DFT results

Crystal	Symmetry	Theory	Maximum magnetic moment on an individual atom [μ_B]	Saturation magnetization [T]	Magnitude of the spin polarization at the Fermi level [%]	Lowest energy among non-FM spin configurations, referenced to FM [meV per magnetic atom]
rhombohedral SrLa3Al2Ir2O12	R-3	r²SCAN	0.24	0.05	83	8